{"formula": "ScPdZnAl", "sg": "F-43m", "case": "(110) surface, 6.8 Å film", "xc": "PET-OMAD-S (machine-learned potential)", "surface energy [J/m²]": 1.30}
{"formula": "WMoSe4", "sg": "P-6m2", "case": "neutral Mo vacancy, 24-atom cell, from the pure elements", "xc": "DFT (LDA)", "remark": "doubtful: it includes the strain energy of another functional's geometry", "formation energy [eV]": 5.31}
{"formula": "monoclinic MgZn₃O₄", "sg": "Pm", "case": "neutral oxygen vacancy defect (site 1 of 4), 32-atom cell", "xc": "DFT-PBEsol", "mean outward shift of the defect site's first shell of neighbours [Å]": -0.214, "largest shift of a host atom [Å]": 0.250}
{"formula": "cubic SrPbNiWO₆", "sg": "F4̄3m", "xc": "hybrid DFT (HSE06)", "remark": "doubtful: it includes the strain energy of another functional's geometry", "energy of mixing from Pb2NiWO6 and Sr2NiWO6 in the Fm-3m structure [meV/atom]": -0.179}
{"formula": "Ge3Si2C", "sg": "Imm2", "case": "(100) surface, 3.6 Å film", "xc": "PBE+D3", "ionization energy [eV]": 4.78}
{"formula": "Fe2NiO3", "sg": "I4/mmm", "xc": "PET-OMat-S (machine-learned potential)", "bulk modulus [GPa]": 150}
{"formula": "orthorhombic PbCdS₂(100)", "sg": "Pmn2₁", "case": "5.8 Å film", "xc": "hybrid DFT (HSE06)", "computed smallest direct gap [eV]": 1.445}
{"formula": "InGaAsP", "sg": "I212121", "xc": "hybrid DFT (HSE06)", "remark": "doubtful: it includes the strain energy of another functional's geometry", "energy of mixing from InGaP2 and InGaAs2 in the P-4m2 structure [meV/atom]": 3.214}
{"formula": "rock-salt scandium bismuthide(001)", "case": "11.9 Å film", "xc": "DFT-PBEsol", "density of states within about 0.2 eV of the Fermi level [states/eV per atom]": 0.205}
{"formula": "wurtzite aluminum nitride(112̄0)", "sg": "P6₃mc", "case": "6.2 Å film", "xc": "revPBE", "electron affinity [eV]": 2.82, "lab value": "AlN (wurtzite, P63mc): electron affinity 1.9 eV (298 K)"}
{"formula": "In4Al2PSb5", "sg": "P3m1", "case": "neutral Al vacancy (next to 3 P and 1 Sb), 36-atom cell, from the pure elements", "xc": "DFT-PBEsol", "remark": "doubtful", "formation energy [eV]": 2.04}
{"formula": "rhombohedral Al₅P₃As₂(112̄0)", "sg": "R3m", "case": "7.9 Å film", "xc": "DFT (LDA)", "remark": "doubtful: it includes the strain energy of another functional's geometry", "surface energy [J/m²]": 1.01}